DFT results

B2NP (R3m), -2.4% biaxial strain in the (0001) plane / GFN1-xTB (tight binding) / lowest optical phonon at the zone centre (negative if imaginary) 280.3 cm⁻¹
ordered AlP0.2As0.8 (R3m), -0.5% biaxial strain in the (0001) plane / PET-OMat-S (machine-learned potential) / volume 22.8 Å³/atom
tungsten monophosphide (WP) (P-6m2) / GGA-PBE / density 12.16 g/cm³ / mean distance to the nearest neighbour 2.469 Å / lattice constant a 3.247 Å / lattice constant c 3.214 Å / mean distance from the W site to its 6 nearest neighbours 2.469 Å; vs lab value: WP (Pnma): density 12.4 g/cm³
LaCu2InO4 (C2/m), -2% biaxial strain in the (001) plane / GGA-PBEsol / computed band gap 1.10 eV
Li2TaNbO6 (P4/mmm) / MACE-MPA-0+D3(BJ) (machine-learned potential) / formation energy -2.61 eV/atom
Sr2TiNbO6 (P4/mmm), +0.8% uniaxial strain along [110] / optB88-vdW / density of states within about 0.2 eV of the Fermi level 0.197 states/eV per atom
TaVN2 (Amm2), +1.6% biaxial strain in the (001) plane, other dimensions held / r²SCAN / energy relative to the unstrained cell 13.03 meV/atom / mean in-plane stress, positive in tension 13.27 GPa
ordered AlP0.5Sb0.5 (R3m), -0.5% biaxial strain in the (10-10) plane / WC / computed band gap 0.31 eV
MgNi2O3 (P-3m1), -3% biaxial strain in the (0001) plane, other dimensions held / rigid-ion Morse (force field) / energy relative to the unstrained cell 25.36 meV/atom / mean in-plane stress, positive in tension -15.68 GPa
CuAu-I ordered In0.5Ga0.5As / DFT-LDA / volume 24.8 Å³/atom
ZnNiFe4O8 (R3m) / LDA+U / largest spin moment on one atom 4.192 μB
MoReS3Se (P3m1), +3% biaxial strain in the (0001) plane / r²SCAN / density of states within about 0.2 eV of the Fermi level 0.577 states/eV per atom